First-principles data

Calculations on KYSn in No. 129 with DFT-r2SCAN yield a density ρ of 3.43 g/cm3 and an energy of cohesion of 3.26 eV atom⁻¹.
With DFT-r2SCAN, we obtain for Mn6Au2Sn in No. 63 a density ρ of 9.60 g/cm3, a decomposition energy ΔEd (compound minus competing phases) of 59 meV/atom, an energy of cohesion of 3.47 eV atom⁻¹ and an electronic density of states at the Fermi level N(EF) of 0.41 per eV per atom.
Calculations on KTlLu2O4 in No. 166 with DFT-PBE yield a density ρ of 8.45 g/cm3, a decomposition energy ΔEd (compound minus competing phases) of 49 meV/atom and an energy of cohesion of 5.49 eV atom⁻¹.
With DFT-r2SCAN, we obtain for CrMn in Pm-3m a density ρ of 6.30 g/cm3, a decomposition energy ΔEd (compound minus competing phases) of 23 meV/atom, an energy of cohesion of 3.34 eV atom⁻¹ and an electronic density of states at the Fermi level N(EF) of 0.66 per eV per atom.
Calculations on BaGaSn in P-6m2 with DFT-r2SCAN yield a density ρ of 5.66 g/cm3, a decomposition energy ΔEd (compound minus competing phases) of -7 meV/atom, an energy of cohesion of 3.39 eV atom⁻¹ and an electronic density of states at the Fermi level N(EF) of 0.40 per eV per atom.
With r2SCAN+rVV10, we obtain for CsCoFeF7 in No. 85 a density ρ of 4.23 g/cm3, a decomposition energy ΔEd (compound minus competing phases) of 8 meV/atom and an energy of cohesion of 4.28 eV atom⁻¹.
With DFT-r2SCAN, we obtain for CaNi2P2 in I4/mmm a density ρ of 5.17 g/cm3, a decomposition energy ΔEd (compound minus competing phases) of -43 meV/atom, an energy of cohesion of 4.56 eV atom⁻¹ and an electronic density of states at the Fermi level N(EF) of 0.41 per eV per atom.
With DFT-r2SCAN, we obtain for ThNiBN in No. 129 a density ρ of 10.38 g/cm3, a decomposition energy ΔEd (compound minus competing phases) of -7 meV/atom, an energy of cohesion of 6.49 eV atom⁻¹ and an electronic density of states at the Fermi level N(EF) of 0.46 per eV per atom.
With DFT-r2SCAN, we obtain for jervisite (NaScSi2O6) a density ρ of 3.21 g/cm3, a decomposition energy ΔEd (compound minus competing phases) of -41 meV/atom and an energy of cohesion of 6.31 eV atom⁻¹.
With DFT-PBE, we obtain for L21 TmAg2In a density ρ of 9.89 g/cm3, a decomposition energy ΔEd (compound minus competing phases) of -40 meV/atom and an electronic density of states at the Fermi level N(EF) of 0.36 per eV per atom.
With DFT-PBE, we obtain for LiSmOSe in P4/nmm a density ρ of 5.82 g/cm3 and a decomposition energy ΔEd (compound minus competing phases) of 7 meV/atom.
Calculations on melilite-type Sr2CuSi2O7 with DFT-r2SCAN yield a density ρ of 4.06 g/cm3, a decomposition energy ΔEd (compound minus competing phases) of 37 meV/atom and an energy of cohesion of 5.88 eV atom⁻¹.
With DFT-r2SCAN, we obtain for Ga4SiTe4 in No. 82 a density ρ of 5.19 g/cm3, a decomposition energy ΔEd (compound minus competing phases) of 43 meV/atom and an energy of cohesion of 3.14 eV atom⁻¹.
With DFT-PBE, we obtain for CeSF in P4/nmm a density ρ of 5.73 g/cm3, a decomposition energy ΔEd (compound minus competing phases) of -24 meV/atom and an energy of cohesion of 5.79 eV atom⁻¹. Experiment gives it a density of 5.67 g/cm³ (tetragonal PbFCl type, X-ray density).
With DFT-r2SCAN, we obtain for Ti3MnRh2Si3 in No. 38 a density ρ of 6.38 g/cm3, a decomposition energy ΔEd (compound minus competing phases) of 17 meV/atom, an energy of cohesion of 5.57 eV atom⁻¹ and an electronic density of states at the Fermi level N(EF) of 0.76 per eV per atom.
With DFT-PBE, we obtain for HfPt4Cu in No. 123 a density ρ of 18.16 g/cm3, a decomposition energy ΔEd (compound minus competing phases) of 6 meV/atom, an energy of cohesion of 6.11 eV atom⁻¹ and an electronic density of states at the Fermi level N(EF) of 0.57 per eV per atom.